We ran r²SCAN+rVV10 on a neutral Ga atom on Si's site in H-covered Si(001)-2×1, strained by −3.0% in its plane (2.22 nm² cell) and found that its Hirshfeld charge of the Ga atom (in the sixth atomic layer) is -0.01 e, its Hirshfeld charge of the Ga atom (in the ninth atomic layer) is -0.01 e and its Hirshfeld charge of the Ga atom (in the top atomic layer, without that site's H) is 0.14 e.